Computed values

compound	functional	remark	result
pseudomorphic Zn on Ag(110)	r²SCAN+rVV10	this method missed its lab check on wetting	layer 1 addition energy per atom, relative to the equilibrium bulk metal (negative: wets) -0.14 eV; change in surface free energy from the first ML at 0 K, with the metal chemical potential set to the bulk metal -0.19 J/m²; monolayer binding energy per adatom, relative to atoms in vacuum, for the first ML (> 0 if bound) 1.83 eV; energy cost per atom of placing the first monolayer in the second layer, with the substrate's top layer above it 0.12 eV
pseudomorphic Ir film on Ag(110)	rev-vdW-DF2	the same calculation in r2SCAN+rVV10 missed its lab check on wetting	layer 1 addition energy per atom, relative to the equilibrium bulk metal (negative: wets) 2.34 eV; ΔE_f (ML 2) per atom vs. unstrained bulk metal -0.47 eV; change in surface free energy from the first ML at 0 K, with the metal chemical potential set to the bulk metal 3.15 J/m²; monolayer binding energy per adatom, relative to atoms in vacuum, for the first ML (> 0 if bound) 5.37 eV; energy cost per atom of placing the first monolayer in the second layer, with the substrate's top layer above it -0.75 eV
pseudomorphic Cu on Pt(110)	r²SCAN+rVV10	this method missed its lab check on wetting; the slab's magnetism may be an artefact	layer 1 addition energy per atom, relative to the equilibrium bulk metal (negative: wets) -0.55 eV; ΔE_f (ML 2) per atom vs. unstrained bulk metal 0.26 eV; change in surface free energy from the first ML at 0 K, with the metal chemical potential set to the bulk metal -0.81 J/m²; monolayer binding energy per adatom, relative to atoms in vacuum, for the first ML (> 0 if bound) 4.68 eV; energy cost per atom of placing the first monolayer in the second layer, with the substrate's top layer above it 0.29 eV
pseudomorphic Nb on bare TiC(100)	r²SCAN+rVV10	this method missed its lab check on wetting	layer 1 addition energy per atom, relative to the equilibrium bulk metal (negative: wets) 0.54 eV; ΔE_f (ML 2) per atom vs. unstrained bulk metal 0.31 eV; ΔE_f (ML 3) per atom vs. unstrained bulk metal 0.13 eV; change in surface free energy from the first ML at 0 K, with the metal chemical potential set to the bulk metal 0.92 J/m²; monolayer binding energy per adatom, relative to atoms in vacuum, for the first ML (> 0 if bound) 6.22 eV
pseudomorphic Zr on clean ZrN(100)	DFT-PBEsol	the same calculation in r2SCAN+rVV10 missed its lab check on wetting	layer 1 addition energy per atom, relative to the equilibrium bulk metal (negative: wets) 0.01 eV; ΔE_f (ML 2) per atom vs. unstrained bulk metal -0.03 eV; ΔE_f (ML 3) per atom vs. unstrained bulk metal 0.00 eV; change in surface free energy from the first ML at 0 K, with the metal chemical potential set to the bulk metal 0.02 J/m²; monolayer binding energy per adatom, relative to atoms in vacuum, for the first ML (> 0 if bound) 6.78 eV
pseudomorphic Al film on Fe(100)	rev-vdW-DF2	the same calculation in r2SCAN+rVV10 missed its lab check on wetting	layer 1 addition energy per atom, relative to the equilibrium bulk metal (negative: wets) -1.18 eV; ΔE_f (ML 2) per atom vs. unstrained bulk metal -0.01 eV; ΔE_f (ML 3) per atom vs. unstrained bulk metal 0.01 eV; change in surface free energy from the first ML at 0 K, with the metal chemical potential set to the bulk metal -2.39 J/m²; monolayer binding energy per adatom, relative to atoms in vacuum, for the first ML (> 0 if bound) 4.53 eV; energy cost per atom of placing the first monolayer in the second layer, with the substrate's top layer above it 0.63 eV
pseudomorphic Ni film on Zn(0001)	rev-vdW-DF2	the same calculation in r2SCAN+rVV10 missed its lab check on wetting	layer 1 addition energy per atom, relative to the equilibrium bulk metal (negative: wets) 0.56 eV; ΔE_f (ML 2) per atom vs. unstrained bulk metal 0.13 eV; ΔE_f (ML 3) per atom vs. unstrained bulk metal 0.06 eV; change in surface free energy from the first ML at 0 K, with the metal chemical potential set to the bulk metal 1.50 J/m²; energy cost per atom of placing the first monolayer in the second layer, with the substrate's top layer above it -0.73 eV
pseudomorphic Mg on clean ZrN(100)	DFT-PBEsol	the same calculation in r2SCAN+rVV10 missed its lab check on wetting	layer 1 addition energy per atom, relative to the equilibrium bulk metal (negative: wets) -0.11 eV; ΔE_f (ML 2) per atom vs. unstrained bulk metal 0.03 eV; ΔE_f (ML 3) per atom vs. unstrained bulk metal 0.03 eV; change in surface free energy from the first ML at 0 K, with the metal chemical potential set to the bulk metal -0.17 J/m²; monolayer binding energy per adatom, relative to atoms in vacuum, for the first ML (> 0 if bound) 1.82 eV
pseudomorphic Ta on bare cubic TaN(100)	r²SCAN+rVV10	this method missed its lab check on wetting; depends on the slab's thickness, as the crystal is unstable; a soft, vacancy-free slab, unlike the real crystal; the slab's layers can slide, which moves energies by 0.2 eV	layer 1 addition energy per atom, relative to the equilibrium bulk metal (negative: wets) 0.65 eV; ΔE_f (ML 2) per atom vs. unstrained bulk metal -0.17 eV; change in surface free energy from the first ML at 0 K, with the metal chemical potential set to the bulk metal 1.08 J/m²; monolayer binding energy per adatom, relative to atoms in vacuum, for the first ML (> 0 if bound) 7.66 eV
pseudomorphic Zn film on Os(0001)	DFT-PBEsol	the same calculation in r2SCAN+rVV10 missed its lab check on wetting	layer 1 addition energy per atom, relative to the equilibrium bulk metal (negative: wets) -0.81 eV; ΔE_f (ML 2) per atom vs. unstrained bulk metal -0.13 eV; ΔE_f (ML 3) per atom vs. unstrained bulk metal -0.05 eV; change in surface free energy from the first ML at 0 K, with the metal chemical potential set to the bulk metal -2.02 J/m²; monolayer binding energy per adatom, relative to atoms in vacuum, for the first ML (> 0 if bound) 2.39 eV; energy cost per atom of placing the first monolayer in the second layer, with the substrate's top layer above it 1.29 eV
pseudomorphic Ru film on Rh(111)	r²SCAN+rVV10	this method missed its lab check on wetting; the slab's magnetism may be an artefact	layer 1 addition energy per atom, relative to the equilibrium bulk metal (negative: wets) 0.33 eV; ΔE_f (ML 2) per atom vs. unstrained bulk metal -0.10 eV; ΔE_f (ML 3) per atom vs. unstrained bulk metal -0.04 eV; change in surface free energy from the first ML at 0 K, with the metal chemical potential set to the bulk metal 0.85 J/m²; monolayer binding energy per adatom, relative to atoms in vacuum, for the first ML (> 0 if bound) 6.34 eV; energy cost per atom of placing the first monolayer in the second layer, with the substrate's top layer above it -0.34 eV
pseudomorphic V on clean Ta-terminated θ-TaN(0001)	RPBE	the same calculation in r2SCAN+rVV10 missed its lab check on wetting	layer 1 addition energy per atom, relative to the equilibrium bulk metal (negative: wets) 0.22 eV; ΔE_f (ML 2) per atom vs. unstrained bulk metal -0.14 eV; ΔE_f (ML 3) per atom vs. unstrained bulk metal 0.16 eV; change in surface free energy from the first ML at 0 K, with the metal chemical potential set to the bulk metal 0.47 J/m²; monolayer binding energy per adatom, relative to atoms in vacuum, for the first ML (> 0 if bound) 4.62 eV
pseudomorphic Rh film on Fe(110)	rev-vdW-DF2	the same calculation in r2SCAN+rVV10 missed its lab check on wetting; a layer relaxed to another structure in this method	layer 1 addition energy per atom, relative to the equilibrium bulk metal (negative: wets) 0.17 eV; ΔE_f (ML 2) per atom vs. unstrained bulk metal 0.65 eV; ΔE_f (ML 3) per atom vs. unstrained bulk metal 0.56 eV; change in surface free energy from the first ML at 0 K, with the metal chemical potential set to the bulk metal 0.49 J/m²; monolayer binding energy per adatom, relative to atoms in vacuum, for the first ML (> 0 if bound) 5.94 eV; energy cost per atom of placing the first monolayer in the second layer, with the substrate's top layer above it 0.36 eV
pseudomorphic Re film on Rh(110)	RPBE	the same calculation in r2SCAN+rVV10 missed its lab check on wetting	layer 1 addition energy per atom, relative to the equilibrium bulk metal (negative: wets) 0.55 eV; ΔE_f (ML 2) per atom vs. unstrained bulk metal 0.06 eV; ΔE_f (ML 3) per atom vs. unstrained bulk metal -0.03 eV; change in surface free energy from the first ML at 0 K, with the metal chemical potential set to the bulk metal 0.84 J/m²; monolayer binding energy per adatom, relative to atoms in vacuum, for the first ML (> 0 if bound) 6.50 eV; energy cost per atom of placing the first monolayer in the second layer, with the substrate's top layer above it -0.86 eV
pseudomorphic V on clean ZrN(100)	RPBE	the same calculation in r2SCAN+rVV10 missed its lab check on wetting	layer 1 addition energy per atom, relative to the equilibrium bulk metal (negative: wets) 1.26 eV; ΔE_f (ML 2) per atom vs. unstrained bulk metal -0.59 eV; ΔE_f (ML 3) per atom vs. unstrained bulk metal 0.03 eV; change in surface free energy from the first ML at 0 K, with the metal chemical potential set to the bulk metal 1.93 J/m²; monolayer binding energy per adatom, relative to atoms in vacuum, for the first ML (> 0 if bound) 3.57 eV
pseudomorphic Re film on Os(0001)	rev-vdW-DF2	the same calculation in r2SCAN+rVV10 missed its lab check on wetting	layer 1 addition energy per atom, relative to the equilibrium bulk metal (negative: wets) -0.12 eV; ΔE_f (ML 2) per atom vs. unstrained bulk metal -0.06 eV; ΔE_f (ML 3) per atom vs. unstrained bulk metal -0.06 eV; change in surface free energy from the first ML at 0 K, with the metal chemical potential set to the bulk metal -0.29 J/m²; monolayer binding energy per adatom, relative to atoms in vacuum, for the first ML (> 0 if bound) 8.20 eV; energy cost per atom of placing the first monolayer in the second layer, with the substrate's top layer above it -0.26 eV
pseudomorphic Os overlayer on TiN(111) with a complete O layer occupying the next N lattice sites	rev-vdW-DF2	the same calculation in r2SCAN+rVV10 missed its lab check on wetting; an idealized termination	layer 1 addition energy per atom, relative to the equilibrium bulk metal (negative: wets) 3.42 eV; ΔE_f (ML 2) per atom vs. unstrained bulk metal -0.49 eV; ΔE_f (ML 3) per atom vs. unstrained bulk metal 0.27 eV; change in surface free energy from the first ML at 0 K, with the metal chemical potential set to the bulk metal 7.09 J/m²; monolayer binding energy per adatom, relative to atoms in vacuum, for the first ML (> 0 if bound) 5.29 eV
pseudomorphic Co on Rh(110)	RPBE	the same calculation in r2SCAN+rVV10 missed its lab check on wetting	layer 1 addition energy per atom, relative to the equilibrium bulk metal (negative: wets) 0.01 eV; ΔE_f (ML 2) per atom vs. unstrained bulk metal 0.28 eV; change in surface free energy from the first ML at 0 K, with the metal chemical potential set to the bulk metal 0.02 J/m²; monolayer binding energy per adatom, relative to atoms in vacuum, for the first ML (> 0 if bound) 4.34 eV; energy cost per atom of placing the first monolayer in the second layer, with the substrate's top layer above it 0.10 eV
pseudomorphic Zn film on Rh(110)	DFT-PBEsol	the same calculation in r2SCAN+rVV10 missed its lab check on wetting	layer 1 addition energy per atom, relative to the equilibrium bulk metal (negative: wets) -1.39 eV; ΔE_f (ML 2) per atom vs. unstrained bulk metal -0.01 eV; ΔE_f (ML 3) per atom vs. unstrained bulk metal -0.11 eV; change in surface free energy from the first ML at 0 K, with the metal chemical potential set to the bulk metal -2.20 J/m²; monolayer binding energy per adatom, relative to atoms in vacuum, for the first ML (> 0 if bound) 2.97 eV; energy cost per atom of placing the first monolayer in the second layer, with the substrate's top layer above it 0.74 eV
pseudomorphic V film on Pt(100)	RPBE	the same calculation in r2SCAN+rVV10 missed its lab check on wetting	layer 1 addition energy per atom, relative to the equilibrium bulk metal (negative: wets) -0.15 eV; change in surface free energy from the first ML at 0 K, with the metal chemical potential set to the bulk metal -0.29 J/m²; monolayer binding energy per adatom, relative to atoms in vacuum, for the first ML (> 0 if bound) 4.98 eV; energy cost per atom of placing the first monolayer in the second layer, with the substrate's top layer above it -1.69 eV
pseudomorphic Au on monolayer MoS2	r²SCAN+rVV10	this method missed its lab check on wetting	layer 1 addition energy per atom, relative to the equilibrium bulk metal (negative: wets) 1.20 eV; ΔE_f (ML 2) per atom vs. unstrained bulk metal 0.11 eV; ΔE_f (ML 3) per atom vs. unstrained bulk metal -0.06 eV; change in surface free energy from the first ML at 0 K, with the metal chemical potential set to the bulk metal 2.20 J/m²; monolayer binding energy per adatom, relative to atoms in vacuum, for the first ML (> 0 if bound) 2.62 eV
pseudomorphic Rh film on Pd(100)	r²SCAN+rVV10	this method missed its lab check on wetting; the slab's magnetism may be an artefact	layer 1 addition energy per atom, relative to the equilibrium bulk metal (negative: wets) 0.54 eV; change in surface free energy from the first ML at 0 K, with the metal chemical potential set to the bulk metal 1.13 J/m²; monolayer binding energy per adatom, relative to atoms in vacuum, for the first ML (> 0 if bound) 5.25 eV; energy cost per atom of placing the first monolayer in the second layer, with the substrate's top layer above it -0.41 eV
pseudomorphic V film on Au(110)	rev-vdW-DF2	the same calculation in r2SCAN+rVV10 missed its lab check on wetting	layer 1 addition energy per atom, relative to the equilibrium bulk metal (negative: wets) 0.96 eV; change in surface free energy from the first ML at 0 K, with the metal chemical potential set to the bulk metal 1.27 J/m²; energy cost per atom of placing the first monolayer in the second layer, with the substrate's top layer above it -0.51 eV
pseudomorphic W film on Al(111)	DFT-PBEsol	the same calculation in r2SCAN+rVV10 missed its lab check on wetting	layer 1 addition energy per atom, relative to the equilibrium bulk metal (negative: wets) 1.22 eV; ΔE_f (ML 2) per atom vs. unstrained bulk metal 0.19 eV; ΔE_f (ML 3) per atom vs. unstrained bulk metal 0.41 eV; change in surface free energy from the first ML at 0 K, with the metal chemical potential set to the bulk metal 2.81 J/m²; monolayer binding energy per adatom, relative to atoms in vacuum, for the first ML (> 0 if bound) 7.92 eV; energy cost per atom of placing the first monolayer in the second layer, with the substrate's top layer above it -1.07 eV